Relaxed structures from a DFT study of P on C's site at the threading edge (a-type) dislocation in SiC (P63mc)

They can include metastable forms and reference structures, such as a clean host or a free molecule. Learned potentials proposed many of the starting structures, and made any amorphous part.

The defect in the dipole's cell (C239PSi240, charge +2, net moment 1 μB), relaxed in r2SCAN:
480
Lattice="13.9724 -16.1839 0.0157 16.7774 16.1839 -0.0009 0 0 10.0766" pbc="T T T"
Si 21.33 -8.557 0.015
Si 19.742 -5.769 0.014
Si 22.872 -5.746 0.015
Si 3.003 -3.259 0.003
Si 11.866 -3.204 0.007
Si 9.972 -0.532 0.006
Si 12.991 -0.455 0.008
Si 16.049 -0.401 0.016
Si 26.477 -0.401 0.019
Si 19.18 -0.272 0.025
Si 23.312 -0.278 0.018
Si 7.644 2.065 0.016
Si 10.869 2.233 0.005
Si 9.01 4.896 0.006
Si 12.139 4.99 0.003
Si 10.473 7.681 0
Si 4.817 -0.753 0.059
C 5.965 -3.457 1.841
C 7.389 -0.996 1.791
C 19.732 2.602 1.819
C 22.647 2.569 1.822
C 14.811 -13.958 1.901
C 13.485 -11.272 1.898
C 16.608 -11.304 1.909
C 10.427 -11.24 1.886
C 9.005 -8.576 1.877
C 12.039 -8.604 1.89
C 15.111 -8.59 1.902
C 18.229 -8.585 1.91
C 21.328 -8.556 1.913
C 7.484 -6.001 1.869
C 10.516 -5.968 1.881
C 13.534 -5.906 1.896
C 16.616 -5.861 1.903
C 19.746 -5.756 1.913
C 22.87 -5.737 1.913
C 8.936 -3.404 1.869
C 3.029 -3.234 1.886
C 11.868 -3.224 1.896
C 14.899 -3.174 1.9
C 18.017 -3.087 1.905
C 24.567 -3.063 1.905
C 21.295 -2.911 1.887
C 4.722 -0.619 1.93
C 1.837 -0.481 1.875
C 10.071 -0.541 1.896
C 13.017 -0.462 1.895
C 16.054 -0.407 1.907
C 26.471 -0.406 1.91
C 29.565 -0.44 1.901
C 23.306 -0.275 1.907
C 19.152 -0.238 1.897
C 7.483 1.953 1.905
C 4.028 2.141 1.893
C 10.8 2.208 1.897
C 13.916 2.289 1.89
C 25.486 2.324 1.878
C 28.495 2.256 1.893
C 16.909 2.365 1.873
C 5.814 4.789 1.899
C 8.969 4.849 1.906
C 12.111 4.968 1.897
C 15.175 5.027 1.885
C 18.156 5.122 1.867
C 24.213 5.067 1.867
C 21.183 5.156 1.872
C 10.458 7.666 1.898
C 13.561 7.698 1.89
C 16.608 7.729 1.88
C 19.647 7.709 1.874
C 22.723 7.665 1.872
C 21.199 10.234 1.868
C 18.173 10.349 1.88
C 12.037 10.393 1.89
C 15.126 10.386 1.885
C 16.806 13.041 1.886
C 13.738 13.068 1.888
Si 21.343 -1.026 2.379
Si 13.184 -14.855 2.53
Si 11.911 -12.155 2.526
Si 14.999 -12.178 2.528
Si 10.5 -9.481 2.522
Si 13.56 -9.494 2.527
Si 16.657 -9.494 2.53
Si 19.787 -9.523 2.532
Si 5.945 -6.806 2.517
Si 9.006 -6.848 2.519
Si 12.037 -6.842 2.524
Si 15.09 -6.793 2.528
Si 18.202 -6.739 2.532
Si 21.314 -6.692 2.534
Si 7.462 -4.293 2.511
Si 4.445 -4.235 2.511
Si 10.452 -4.232 2.519
Si 13.423 -4.123 2.527
Si 16.503 -4.055 2.529
Si 26.107 -3.996 2.533
Si 19.682 -3.898 2.532
Si 22.913 -3.889 2.532
Si 5.978 -1.761 2.517
Si 8.83 -1.688 2.523
Si 3.205 -1.472 2.537
Si 11.618 -1.441 2.529
Si 14.61 -1.388 2.528
Si 17.734 -1.304 2.53
Si 24.802 -1.287 2.531
Si 27.96 -1.343 2.533
Si 5.506 1.092 2.511
Si 9.338 1.167 2.523
Si 2.317 1.273 2.513
Si 12.477 1.311 2.521
Si 15.517 1.373 2.52
Si 26.907 1.366 2.526
Si 18.474 1.495 2.504
Si 23.921 1.477 2.512
Si 4.176 3.942 2.511
Si 7.409 3.854 2.514
Si 10.605 4.01 2.517
Si 13.699 4.083 2.519
Si 16.722 4.145 2.514
Si 25.651 4.095 2.518
Si 19.676 4.314 2.515
Si 22.683 4.289 2.517
Si 8.921 6.706 2.521
Si 12.035 6.776 2.52
Si 15.105 6.808 2.518
Si 24.241 6.794 2.516
Si 18.125 6.856 2.516
Si 21.178 6.869 2.517
Si 19.66 9.432 2.517
Si 10.461 9.501 2.52
Si 13.576 9.488 2.518
Si 16.633 9.484 2.518
Si 18.263 12.098 2.52
Si 15.24 12.156 2.518
Si 17.047 14.811 2.517
Si 21.181 1.943 2.597
C 5.973 -1.83 4.324
C 21.191 1.783 4.316
C 13.242 -14.862 4.428
C 11.935 -12.164 4.421
C 15.023 -12.186 4.427
C 10.507 -9.488 4.413
C 13.568 -9.501 4.422
C 16.664 -9.503 4.431
C 19.787 -9.537 4.44
C 9.005 -6.855 4.401
C 5.941 -6.812 4.396
C 12.031 -6.85 4.414
C 15.084 -6.802 4.427
C 18.197 -6.755 4.438
C 21.314 -6.706 4.441
C 4.441 -4.259 4.38
C 7.458 -4.313 4.384
C 10.432 -4.241 4.4
C 13.395 -4.139 4.42
C 16.48 -4.066 4.433
C 26.123 -4 4.435
C 19.669 -3.927 4.446
C 22.917 -3.909 4.446
C 8.783 -1.706 4.395
C 3.243 -1.504 4.409
C 11.554 -1.469 4.419
C 14.535 -1.411 4.42
C 28.025 -1.354 4.426
C 17.632 -1.326 4.416
C 24.89 -1.296 4.42
C 5.587 1.088 4.428
C 9.279 1.168 4.431
C 2.382 1.27 4.42
C 12.411 1.299 4.424
C 15.451 1.355 4.417
C 26.965 1.357 4.419
C 18.397 1.489 4.403
C 24 1.485 4.405
C 7.408 3.849 4.421
C 4.194 3.931 4.418
C 10.588 3.997 4.421
C 13.676 4.066 4.418
C 16.702 4.126 4.411
C 25.67 4.088 4.413
C 19.668 4.285 4.392
C 22.691 4.269 4.394
C 8.92 6.693 4.423
C 12.029 6.764 4.42
C 15.099 6.795 4.413
C 18.12 6.843 4.4
C 24.242 6.79 4.4
C 21.175 6.858 4.393
C 19.658 9.42 4.394
C 10.465 9.489 4.424
C 13.582 9.481 4.416
C 16.639 9.475 4.406
C 15.264 12.147 4.411
C 18.28 12.085 4.399
C 17.103 14.798 4.412
P 21.256 -0.871 4.58
Si 13.502 -11.279 5.047
Si 16.617 -11.313 5.047
Si 10.445 -11.244 5.045
Si 9.005 -8.584 5.04
Si 12.041 -8.611 5.044
Si 15.11 -8.6 5.047
Si 7.479 -6.021 5.036
Si 10.506 -5.98 5.042
Si 13.521 -5.92 5.046
Si 5.954 -3.51 5.035
Si 8.914 -3.436 5.043
Si 3.043 -3.264 5.032
Si 11.837 -3.247 5.045
Si 14.856 -3.189 5.048
Si 4.797 -0.671 5.009
Si 15.934 -0.414 5.047
Si 4.065 2.132 5.042
Si 10.773 2.204 5.049
Si 13.87 2.275 5.047
Si 22.638 2.538 5.029
Si 19.748 2.554 5.029
Si 5.81 4.795 5.037
Si 8.974 4.851 5.033
Si 12.102 4.958 5.039
Si 15.161 5.015 5.039
Si 18.152 5.108 5.039
Si 21.181 5.139 5.026
Si 24.217 5.063 5.041
Si 10.465 7.655 5.037
Si 13.563 7.689 5.038
Si 16.609 7.718 5.036
Si 19.645 7.697 5.034
Si 22.718 7.655 5.035
Si 21.193 10.215 5.035
Si 18.18 10.335 5.034
Si 12.052 10.385 5.038
Si 15.141 10.376 5.037
Si 16.837 13.03 5.036
Si 13.776 13.061 5.037
Si 14.853 -13.966 5.052
Si 18.223 -8.598 5.051
Si 21.329 -8.571 5.053
Si 16.6 -5.874 5.051
Si 19.73 -5.795 5.053
Si 22.884 -5.771 5.054
Si 17.975 -3.101 5.057
Si 21.286 -3.085 5.106
Si 24.602 -3.071 5.059
Si 7.306 -1.067 5.126
Si 9.992 -0.565 5.065
Si 1.903 -0.494 5.057
Si 12.931 -0.477 5.052
Si 26.58 -0.403 5.05
Si 29.638 -0.446 5.055
Si 18.906 -0.186 5.082
Si 23.571 -0.196 5.089
Si 7.496 2.014 5.051
Si 28.543 2.249 5.05
Si 25.543 2.331 5.052
Si 16.857 2.357 5.05
C 14.85 -13.965 6.945
C 13.497 -11.27 6.936
C 16.617 -11.311 6.941
C 10.439 -11.237 6.929
C 9.008 -8.564 6.919
C 12.04 -8.594 6.93
C 15.111 -8.592 6.939
C 18.229 -8.595 6.949
C 7.484 -5.989 6.909
C 10.501 -5.944 6.921
C 13.523 -5.901 6.934
C 16.611 -5.864 6.946
C 5.948 -3.493 6.893
C 8.884 -3.354 6.903
C 3.038 -3.266 6.902
C 11.824 -3.221 6.927
C 14.866 -3.175 6.938
C 17.997 -3.093 6.949
C 5.14 -0.775 6.876
C 6.783 -0.807 6.891
C 9.824 -0.554 6.936
C 2.028 -0.503 6.939
C 12.889 -0.472 6.937
C 15.929 -0.424 6.933
C 26.583 -0.413 6.938
C 29.665 -0.448 6.942
C 18.932 -0.319 6.93
C 23.552 -0.317 6.937
C 4.088 2.119 6.938
C 7.589 2.08 6.941
C 10.81 2.221 6.943
C 13.895 2.285 6.937
C 16.889 2.347 6.933
C 25.52 2.317 6.934
C 28.533 2.252 6.938
C 19.757 2.581 6.889
C 22.64 2.571 6.887
C 5.827 4.783 6.938
C 8.997 4.887 6.929
C 12.117 4.978 6.931
C 15.175 5.027 6.926
C 18.163 5.121 6.914
C 24.212 5.079 6.915
C 21.183 5.19 6.892
C 10.467 7.674 6.933
C 13.566 7.703 6.928
C 16.612 7.732 6.919
C 19.644 7.722 6.908
C 22.722 7.686 6.909
C 21.191 10.235 6.907
C 18.176 10.349 6.913
C 12.042 10.397 6.932
C 15.137 10.39 6.924
C 16.837 13.04 6.919
C 13.762 13.07 6.926
C 21.331 -8.566 6.952
C 19.742 -5.771 6.953
C 22.87 -5.745 6.954
C 24.578 -3.063 6.951
C 21.283 -2.919 6.991
Si 7.35 -2.567 7.546
Si 4.578 -2.483 7.542
Si 20.114 0.897 7.544
Si 22.335 0.88 7.543
Si 21.199 3.499 7.538
Si 16.5 -13.107 7.575
Si 13.344 -13.044 7.571
Si 11.988 -10.362 7.565
Si 15.073 -10.39 7.568
Si 18.221 -10.444 7.572
Si 8.969 -10.296 7.562
Si 7.49 -7.703 7.557
Si 10.526 -7.698 7.562
Si 13.566 -7.691 7.565
Si 16.657 -7.684 7.569
Si 19.77 -7.636 7.574
Si 5.954 -5.178 7.554
Si 8.969 -5.101 7.56
Si 11.974 -5.006 7.563
Si 15.025 -4.974 7.566
Si 18.129 -4.909 7.569
Si 24.476 -4.87 7.572
Si 21.297 -4.811 7.591
Si 10.259 -2.335 7.561
Si 13.268 -2.263 7.564
Si 16.334 -2.212 7.566
Si 26.24 -2.189 7.57
Si 19.492 -2.089 7.57
Si 23.057 -2.088 7.57
Si 3.747 0.346 7.565
Si 8.116 0.335 7.569
Si 0.547 0.449 7.561
Si 11.256 0.446 7.571
Si 14.317 0.504 7.57
Si 28.198 0.485 7.573
Si 17.317 0.58 7.582
Si 25.163 0.557 7.586
Si 5.83 2.92 7.573
Si 9.134 3.083 7.564
Si 12.296 3.187 7.565
Si 15.34 3.25 7.565
Si 27.073 3.187 7.57
Si 18.263 3.39 7.552
Si 24.139 3.352 7.554
Si 7.388 5.759 7.559
Si 10.525 5.852 7.559
Si 13.622 5.915 7.559
Si 16.645 5.979 7.557
Si 19.659 6.007 7.554
Si 22.716 5.974 7.555
Si 21.185 8.523 7.554
Si 8.901 8.582 7.559
Si 12.017 8.594 7.558
Si 15.094 8.617 7.557
Si 18.138 8.605 7.554
Si 19.722 11.171 7.553
Si 13.623 11.288 7.556
Si 16.694 11.27 7.554
Si 18.414 13.908 7.554
Si 15.367 13.963 7.554
C 8.958 -10.292 9.441
C 7.493 -7.688 9.436
C 10.528 -7.69 9.447
C 5.959 -5.146 9.427
C 8.987 -5.083 9.44
C 4.523 -2.464 9.431
C 7.408 -2.536 9.4
C 3.561 0.374 9.436
C 8.312 0.364 9.422
C 20.415 0.9 9.421
C 22.04 0.885 9.422
C 18.301 3.396 9.416
C 24.107 3.352 9.418
C 21.203 3.546 9.402
C 16.657 5.987 9.441
C 19.663 6.024 9.432
C 22.72 5.99 9.431
C 21.191 8.535 9.435
C 15.091 8.626 9.449
C 18.135 8.614 9.441
C 19.71 11.181 9.443
C 16.677 11.281 9.448
C 18.365 13.921 9.446
C 15.316 13.972 9.45
C 14.42 -15.723 9.462
C 16.47 -13.098 9.475
C 13.305 -13.036 9.463
C 11.975 -10.355 9.456
C 15.063 -10.383 9.468
C 18.223 -10.447 9.478
C 13.569 -7.679 9.461
C 16.664 -7.676 9.471
C 19.771 -7.623 9.479
C 22.871 -7.592 9.48
C 11.99 -4.987 9.457
C 15.046 -4.958 9.464
C 18.146 -4.892 9.471
C 24.459 -4.857 9.473
C 21.298 -4.799 9.488
C 10.307 -2.309 9.452
C 13.321 -2.245 9.46
C 16.393 -2.195 9.467
C 26.184 -2.181 9.47
C 19.566 -2.077 9.475
C 22.992 -2.079 9.472
C 11.367 0.466 9.454
C 14.419 0.521 9.462
C 28.106 0.492 9.466
C 17.474 0.595 9.466
C 25.014 0.563 9.474
C 5.835 2.87 9.473
C 9.159 3.088 9.476
C 12.337 3.201 9.462
C 27.031 3.196 9.452
C 15.385 3.267 9.45
C 7.388 5.759 9.467
C 10.532 5.86 9.465
C 13.634 5.925 9.454
C 12.013 8.603 9.457
C 13.603 11.298 9.452
Si 19.822 2.58 10.039
Si 22.58 2.567 10.041
Si 14.793 -13.959 10.088
Si 13.475 -11.262 10.086
Si 16.598 -11.302 10.089
Si 10.418 -11.226 10.08
Si 9.001 -8.559 10.077
Si 12.036 -8.587 10.081
Si 15.107 -8.583 10.086
Si 18.228 -8.588 10.088
Si 7.485 -5.971 10.074
Si 10.512 -5.941 10.077
Si 13.536 -5.889 10.083
Si 16.621 -5.852 10.085
Si 5.951 -3.435 10.052
Si 8.917 -3.346 10.069
Si 14.906 -3.157 10.084
Si 18.033 -3.071 10.081
Si 24.549 -3.049 10.082
Si 21.286 -2.932 10.056
Si 7.12 -0.831 10.078
Si 1.892 -0.493 10.067
Si 29.576 -0.439 10.09
Si 4.023 2.119 10.074
Si 13.958 2.301 10.081
Si 25.461 2.333 10.078
Si 28.478 2.26 10.086
Si 16.955 2.371 10.073
Si 5.826 4.783 10.074
Si 15.196 5.042 10.076
Si 18.186 5.128 10.067
Si 24.194 5.078 10.068
Si 21.187 5.21 10.075
Si 13.57 7.713 10.075
Si 16.616 7.738 10.074
Si 19.647 7.736 10.074
Si 22.726 7.696 10.073
Si 21.195 10.253 10.072
Si 12.035 10.406 10.073
Si 15.126 10.397 10.074
Si 18.166 10.354 10.075
Si 16.798 13.05 10.075
Si 13.727 13.08 10.073

The defect in the dipole's cell (C239PSi240, net moment 1 μB), relaxed in r2SCAN:
480
Lattice="13.9724 -16.1839 0.0157 16.7774 16.1839 -0.0009 0 0 10.0766" pbc="T T T"
Si 13.476 -11.266 0.012
Si 10.409 -11.243 0.014
Si 8.995 -8.572 0.01
Si 7.486 -5.974 0.007
Si 3.01 -3.268 0.008
Si 8.904 -3.331 0.008
Si 24.583 -3.06 0.021
Si 21.348 -2.93 0.011
Si 26.505 -0.408 0.021
Si 29.597 -0.44 0.016
Si 23.346 -0.305 0.04
Si 19.116 -0.241 0.008
Si 4.045 2.11 0.011
Si 7.648 2.097 0.02
Si 25.448 2.307 0.027
Si 28.479 2.252 0.016
Si 22.55 2.524 0.009
Si 24.181 5.053 0.012
Si 21.184 5.203 0.014
Si 22.728 7.687 0.006
Si 16.813 13.047 0.003
Si 13.75 13.077 0.003
Si 4.807 -0.771 0.077
Si 7.112 -0.802 0.111
C 16.806 2.437 1.839
C 19.688 2.636 1.818
C 14.835 -13.965 1.904
C 10.414 -11.258 1.898
C 13.487 -11.277 1.902
C 16.624 -11.311 1.909
C 8.995 -8.596 1.888
C 12.033 -8.609 1.896
C 15.115 -8.589 1.901
C 18.234 -8.565 1.907
C 21.334 -8.548 1.908
C 7.486 -6.008 1.878
C 10.504 -5.965 1.888
C 13.53 -5.907 1.894
C 16.622 -5.843 1.896
C 22.919 -5.797 1.903
C 19.765 -5.729 1.913
C 5.96 -3.471 1.85
C 8.909 -3.365 1.884
C 3.025 -3.261 1.889
C 11.851 -3.226 1.893
C 14.883 -3.164 1.892
C 24.631 -3.092 1.919
C 18.019 -3.036 1.896
C 21.451 -3.02 1.905
C 7.295 -0.76 1.936
C 4.677 -0.679 1.926
C 1.838 -0.491 1.877
C 10.026 -0.546 1.881
C 12.949 -0.456 1.878
C 15.923 -0.385 1.86
C 26.551 -0.418 1.905
C 29.597 -0.443 1.901
C 23.472 -0.341 1.916
C 18.799 -0.073 1.863
C 4.101 2.099 1.898
C 7.503 2.057 1.902
C 10.774 2.211 1.887
C 28.497 2.248 1.903
C 13.873 2.298 1.871
C 25.458 2.291 1.91
C 22.566 2.483 1.884
C 5.817 4.814 1.893
C 8.978 4.881 1.898
C 12.105 4.968 1.884
C 15.15 5.049 1.871
C 24.186 5.028 1.886
C 18.143 5.136 1.864
C 21.182 5.149 1.88
C 10.478 7.656 1.89
C 13.564 7.698 1.884
C 16.609 7.728 1.879
C 19.652 7.701 1.878
C 22.726 7.654 1.881
C 21.203 10.22 1.876
C 18.179 10.336 1.883
C 12.063 10.379 1.89
C 15.141 10.38 1.886
C 16.822 13.034 1.889
C 13.772 13.062 1.893
Si 13.198 -14.86 2.533
Si 11.909 -12.165 2.532
Si 15.011 -12.183 2.527
Si 10.493 -9.497 2.53
Si 13.562 -9.496 2.529
Si 16.669 -9.492 2.527
Si 19.789 -9.511 2.525
Si 9 -6.861 2.526
Si 5.95 -6.814 2.524
Si 12.029 -6.841 2.525
Si 15.096 -6.785 2.524
Si 18.218 -6.711 2.527
Si 21.333 -6.69 2.532
Si 7.456 -4.293 2.516
Si 4.451 -4.246 2.517
Si 10.421 -4.214 2.521
Si 13.41 -4.121 2.521
Si 16.512 -4.034 2.521
Si 22.997 -3.997 2.547
Si 26.151 -4.015 2.541
Si 19.748 -3.849 2.549
Si 5.977 -1.771 2.511
Si 8.725 -1.621 2.519
Si 3.192 -1.5 2.535
Si 11.558 -1.439 2.515
Si 14.522 -1.374 2.504
Si 17.53 -1.258 2.493
Si 24.949 -1.305 2.549
Si 28.017 -1.346 2.538
Si 5.707 0.978 2.471
Si 9.283 1.174 2.501
Si 2.364 1.258 2.508
Si 12.435 1.318 2.504
Si 15.458 1.396 2.497
Si 26.903 1.352 2.54
Si 18.331 1.65 2.469
Si 4.206 3.915 2.502
Si 7.419 3.893 2.498
Si 10.594 4.015 2.505
Si 13.683 4.089 2.504
Si 25.632 4.064 2.534
Si 16.686 4.19 2.5
Si 22.65 4.228 2.534
Si 19.666 4.324 2.51
Si 8.932 6.716 2.514
Si 12.041 6.769 2.513
Si 15.1 6.817 2.511
Si 24.229 6.763 2.528
Si 18.125 6.859 2.515
Si 21.183 6.86 2.525
Si 19.667 9.423 2.522
Si 10.495 9.47 2.518
Si 13.593 9.482 2.517
Si 16.641 9.478 2.519
Si 15.263 12.149 2.521
Si 18.271 12.084 2.523
Si 17.068 14.809 2.52
Si 23.882 1.426 2.554
Si 22.015 -1.354 2.685
Si 21.057 1.86 2.701
P 20.205 -0.219 2.989
C 5.957 -1.859 4.328
C 13.234 -14.863 4.432
C 11.927 -12.171 4.427
C 15.028 -12.186 4.427
C 10.5 -9.507 4.421
C 13.569 -9.502 4.424
C 16.675 -9.494 4.429
C 19.791 -9.524 4.434
C 9.001 -6.874 4.409
C 12.027 -6.853 4.417
C 5.947 -6.821 4.404
C 15.091 -6.792 4.424
C 18.219 -6.714 4.434
C 21.33 -6.696 4.439
C 4.445 -4.273 4.388
C 7.457 -4.323 4.392
C 10.417 -4.241 4.404
C 13.388 -4.135 4.415
C 16.49 -4.041 4.424
C 26.172 -4.018 4.44
C 19.738 -3.816 4.449
C 8.753 -1.698 4.399
C 3.236 -1.521 4.409
C 11.522 -1.465 4.41
C 14.488 -1.393 4.401
C 28.076 -1.353 4.433
C 17.525 -1.276 4.383
C 25.023 -1.292 4.439
C 5.651 1.058 4.415
C 9.267 1.176 4.418
C 2.398 1.263 4.419
C 12.407 1.308 4.409
C 26.913 1.35 4.434
C 15.475 1.38 4.397
C 23.809 1.426 4.438
C 18.459 1.617 4.38
C 4.209 3.925 4.412
C 7.412 3.866 4.413
C 10.586 4.004 4.41
C 13.676 4.071 4.404
C 25.641 4.056 4.427
C 16.695 4.162 4.396
C 22.645 4.226 4.408
C 19.692 4.299 4.387
C 8.927 6.703 4.417
C 12.041 6.756 4.412
C 15.103 6.801 4.406
C 18.131 6.839 4.399
C 24.229 6.755 4.414
C 21.181 6.867 4.402
C 19.664 9.414 4.399
C 10.5 9.459 4.423
C 13.602 9.473 4.414
C 16.651 9.467 4.406
C 15.289 12.139 4.413
C 18.289 12.075 4.402
C 17.121 14.795 4.415
C 23 -4.003 4.457
C 22.083 -1.312 4.491
Si 18.846 -0.122 4.924
Si 13.501 -11.284 5.048
Si 16.63 -11.315 5.042
Si 8.996 -8.606 5.048
Si 12.036 -8.619 5.047
Si 15.116 -8.595 5.044
Si 18.236 -8.573 5.045
Si 21.333 -8.556 5.047
Si 7.482 -6.025 5.044
Si 10.497 -5.982 5.045
Si 13.519 -5.917 5.042
Si 16.612 -5.85 5.043
Si 19.767 -5.729 5.045
Si 5.955 -3.516 5.047
Si 8.898 -3.42 5.048
Si 3.049 -3.275 5.036
Si 11.821 -3.242 5.039
Si 14.848 -3.173 5.034
Si 17.992 -3.048 5.036
Si 4.792 -0.696 5.003
Si 12.897 -0.473 5.038
Si 15.892 -0.401 5.025
Si 7.498 2.016 5.037
Si 4.1 2.114 5.024
Si 10.762 2.206 5.032
Si 13.873 2.283 5.027
Si 16.882 2.412 5.034
Si 19.929 2.59 5.038
Si 5.817 4.803 5.03
Si 8.972 4.86 5.024
Si 12.102 4.955 5.028
Si 15.156 5.028 5.029
Si 18.162 5.103 5.035
Si 21.18 5.156 5.038
Si 10.48 7.646 5.033
Si 22.723 7.65 5.046
Si 13.57 7.687 5.033
Si 16.617 7.713 5.034
Si 19.649 7.697 5.039
Si 21.199 10.208 5.041
Si 18.188 10.33 5.037
Si 12.075 10.375 5.038
Si 15.156 10.371 5.037
Si 16.854 13.027 5.039
Si 13.806 13.058 5.039
Si 14.862 -13.969 5.051
Si 10.426 -11.268 5.053
Si 22.923 -5.797 5.057
Si 24.649 -3.078 5.051
Si 21.488 -2.94 5.092
Si 7.269 -1.022 5.098
Si 9.96 -0.562 5.06
Si 1.915 -0.5 5.06
Si 29.66 -0.452 5.06
Si 23.523 -0.371 5.071
Si 26.612 -0.426 5.06
Si 28.517 2.241 5.055
Si 25.439 2.291 5.063
Si 22.435 2.513 5.092
Si 24.187 5.018 5.056
C 18.979 -0.314 6.81
C 14.857 -13.966 6.945
C 10.43 -11.251 6.939
C 13.497 -11.272 6.938
C 16.623 -11.308 6.938
C 9.003 -8.579 6.928
C 12.036 -8.599 6.934
C 15.114 -8.587 6.938
C 18.235 -8.577 6.944
C 21.335 -8.555 6.946
C 7.486 -5.995 6.918
C 10.495 -5.947 6.926
C 13.522 -5.899 6.932
C 16.617 -5.847 6.94
C 19.757 -5.744 6.946
C 5.955 -3.495 6.908
C 3.042 -3.275 6.906
C 8.872 -3.349 6.914
C 11.816 -3.219 6.923
C 14.862 -3.164 6.925
C 18.008 -3.064 6.936
C 5.133 -0.781 6.876
C 6.772 -0.807 6.889
C 2.037 -0.505 6.941
C 9.805 -0.549 6.937
C 12.869 -0.467 6.924
C 15.91 -0.412 6.909
C 29.682 -0.449 6.948
C 4.103 2.115 6.927
C 7.586 2.089 6.934
C 10.8 2.226 6.927
C 28.528 2.246 6.943
C 13.886 2.291 6.915
C 25.499 2.298 6.945
C 16.883 2.365 6.909
C 19.76 2.585 6.909
C 22.623 2.555 6.941
C 5.829 4.795 6.931
C 8.997 4.896 6.92
C 12.116 4.979 6.919
C 15.171 5.033 6.914
C 18.165 5.123 6.909
C 24.201 5.056 6.933
C 21.182 5.181 6.908
C 10.476 7.672 6.928
C 13.572 7.702 6.923
C 16.617 7.729 6.917
C 19.648 7.718 6.913
C 22.725 7.677 6.92
C 21.198 10.229 6.914
C 18.184 10.343 6.916
C 12.06 10.392 6.932
C 15.149 10.386 6.924
C 16.849 13.036 6.922
C 13.784 13.066 6.929
C 22.889 -5.755 6.958
C 24.606 -3.068 6.952
C 21.33 -2.897 6.986
C 26.609 -0.419 6.952
C 23.576 -0.337 6.952
Si 4.581 -2.489 7.547
Si 16.333 -2.198 7.55
Si 19.533 -2.071 7.536
Si 14.296 0.513 7.549
Si 17.315 0.59 7.517
Si 20.128 0.889 7.524
Si 12.285 3.189 7.549
Si 15.328 3.256 7.543
Si 18.261 3.391 7.542
Si 13.619 5.916 7.549
Si 13.346 -13.05 7.572
Si 16.515 -13.11 7.571
Si 11.982 -10.371 7.57
Si 15.077 -10.39 7.567
Si 18.226 -10.432 7.567
Si 8.959 -10.313 7.573
Si 7.49 -7.708 7.567
Si 10.52 -7.703 7.567
Si 13.565 -7.691 7.565
Si 16.662 -7.67 7.564
Si 19.779 -7.613 7.566
Si 5.958 -5.178 7.565
Si 8.964 -5.094 7.568
Si 11.969 -5.004 7.561
Si 15.025 -4.964 7.558
Si 18.14 -4.884 7.558
Si 24.493 -4.87 7.57
Si 21.322 -4.787 7.576
Si 7.344 -2.544 7.57
Si 10.247 -2.329 7.562
Si 13.258 -2.256 7.555
Si 26.259 -2.193 7.574
Si 23.087 -2.085 7.582
Si 3.756 0.342 7.568
Si 8.089 0.337 7.584
Si 0.56 0.447 7.564
Si 11.234 0.451 7.562
Si 25.163 0.531 7.59
Si 28.209 0.477 7.579
Si 22.344 0.844 7.562
Si 5.836 2.927 7.568
Si 9.127 3.09 7.553
Si 27.058 3.167 7.575
Si 24.125 3.328 7.584
Si 21.195 3.493 7.583
Si 7.389 5.77 7.551
Si 10.525 5.854 7.55
Si 16.645 5.978 7.551
Si 19.66 6.004 7.56
Si 22.714 5.965 7.569
Si 21.19 8.518 7.562
Si 8.91 8.584 7.556
Si 12.024 8.593 7.554
Si 15.1 8.615 7.554
Si 18.143 8.6 7.556
Si 19.729 11.165 7.557
Si 13.636 11.287 7.556
Si 16.705 11.268 7.556
Si 18.424 13.906 7.557
Si 15.382 13.962 7.558
C 7.493 -7.693 9.446
C 5.963 -5.148 9.436
C 8.981 -5.076 9.45
C 4.524 -2.475 9.43
C 7.401 -2.502 9.435
C 3.566 0.37 9.436
C 8.285 0.376 9.44
C 11.34 0.474 9.443
C 14.381 0.533 9.437
C 17.437 0.606 9.411
C 20.4 0.889 9.434
C 12.32 3.206 9.446
C 15.358 3.277 9.425
C 18.288 3.402 9.408
C 21.198 3.537 9.435
C 13.628 5.929 9.443
C 16.652 5.986 9.434
C 19.662 6.019 9.437
C 22.718 5.98 9.444
C 21.195 8.529 9.442
C 15.096 8.624 9.446
C 18.139 8.607 9.443
C 19.716 11.17 9.446
C 18.375 13.917 9.448
C 14.434 -15.724 9.463
C 16.486 -13.101 9.474
C 13.309 -13.04 9.468
C 11.968 -10.363 9.463
C 15.066 -10.383 9.469
C 18.226 -10.433 9.474
C 8.946 -10.31 9.454
C 10.521 -7.695 9.455
C 13.566 -7.681 9.462
C 16.665 -7.664 9.467
C 19.777 -7.604 9.474
C 11.984 -4.988 9.456
C 15.042 -4.951 9.458
C 18.153 -4.872 9.464
C 24.48 -4.865 9.473
C 21.321 -4.791 9.479
C 10.298 -2.305 9.451
C 13.308 -2.238 9.452
C 16.38 -2.182 9.452
C 26.211 -2.188 9.475
C 23.035 -2.094 9.487
C 19.572 -2.048 9.483
C 25.031 0.547 9.482
C 28.127 0.488 9.469
C 22.032 0.845 9.451
C 5.841 2.885 9.466
C 9.159 3.106 9.46
C 27.02 3.179 9.465
C 24.084 3.323 9.458
C 7.389 5.771 9.459
C 10.534 5.865 9.454
C 8.909 8.587 9.457
C 12.021 8.601 9.452
C 13.618 11.295 9.453
C 16.688 11.277 9.45
C 15.335 13.97 9.453
Si 16.922 2.39 10.036
Si 19.806 2.579 10.049
Si 14.808 -13.962 10.09
Si 16.607 -11.303 10.088
Si 12.031 -8.592 10.085
Si 15.11 -8.58 10.084
Si 18.233 -8.572 10.084
Si 21.335 -8.548 10.086
Si 10.504 -5.939 10.083
Si 13.533 -5.887 10.08
Si 16.626 -5.836 10.077
Si 22.892 -5.754 10.084
Si 19.758 -5.744 10.088
Si 5.955 -3.432 10.065
Si 11.852 -3.2 10.081
Si 14.897 -3.147 10.075
Si 18.039 -3.047 10.073
Si 1.905 -0.495 10.071
Si 9.944 -0.524 10.079
Si 12.954 -0.446 10.07
Si 16 -0.385 10.051
Si 10.85 2.24 10.072
Si 13.931 2.309 10.061
Si 5.828 4.793 10.07
Si 9.011 4.909 10.074
Si 12.132 4.992 10.068
Si 15.184 5.049 10.062
Si 18.179 5.13 10.066
Si 10.481 7.68 10.071
Si 13.573 7.713 10.07
Si 16.618 7.735 10.073
Si 19.651 7.73 10.079
Si 21.202 10.249 10.08
Si 18.173 10.348 10.078
Si 12.05 10.401 10.074
Si 15.137 10.395 10.075
